DFT results

Task: estimate the PBE+D3(BJ) result for hexagonal BiNbC2 in P63mc.
Answer: calculated band-gap energy 0.00 eV